We ran r²SCAN+rVV10 on the reaction Cl* + H* → HCl(g) (recombinative desorption) at neighbouring atoms of two dimers in one row (Ge-Cl and Ge-H) on otherwise clean Si(001)-2×1, with its top layer of Ge (2.36 nm² cell) and found that its ZPE correction to the barrier is -0.06 eV and its zero-point correction to ΔE_rxn, to the separated products is -0.06 eV.